Sc$_{4}$Hf$_{4}$Ge$_{7}$Se$_{21}$ (#143) by r2SCAN+D4 => density 5.70 g/cm³, energy above competing phases 38 meV/atom
ZnWN$_{2}$ (#186) by HSE06 hybrid DFT => computed least direct gap 1.99 eV, computed band gap with spin-orbit coupling 0.58 eV